First-principles data

When Ca6As3P (No. 8) is calculated with HSE06 (remark: doubtful: it includes the strain energy of another functional's geometry), the E_form is -1.2 eV atom⁻¹.
When AgPdLa2O6 (No. 148) is calculated with SevenNet-l3i5 (machine-learned potential), the E_form is -1.8 eV atom⁻¹.
When InCd2AuS4 (No. 121) is calculated with PBEsol, the E_form is -0.5 eV atom⁻¹.
We ran PBEsol on SnPSe (No. 71) and found that its E_form is 0.0 eV atom⁻¹.
We ran PBEsol on Pd8LuLa3Cd4 (No. 166) and found that its E_form is -0.6 eV atom⁻¹.
We ran LAK on Mo2STe3 (No. 187) (P3m1 order with 12% unlike pairs) (remark: doubtful: it includes the strain energy of another functional's geometry) and found that its E_form is -0.3 eV atom⁻¹.
We ran OFR2 on C8H14O6Se2 (No. 2) (remark: doubtful: it includes the strain energy of another functional's geometry) and found that its E_form is -0.4 eV atom⁻¹.
When Ru3Ge (Fm-3m) is calculated with GAM, the E_form is -0.1 eV atom⁻¹.